Calculated properties

Task: estimate the MACE-MPA-0 (machine-learned potential) result for TaZnTl2 intermetallic [P4/mmm, #123] (remark: without LO-TO splitting).
Answer: maximum zone-center phonon frequency (no LO-TO splitting) 141 1/cm

Q: What does GGA-PBEsol give for Cd5HgSe4Te2 [P3m1] (remark: without LO-TO splitting)?
A: The maximum zone-center phonon frequency (no LO-TO splitting) is 191 1/cm.